Compound; Space group; Functional; Volume [Å³ per atom]
Li6AsI3; P6_3mc; r2SCAN+D4; 26
LuLiS2; I4_1/amd; r2SCAN+rVV10; 19